DFT results

r²SCAN run on Ba2CaMg3F12 (R-3m) finished: volume = 14 Å³/atom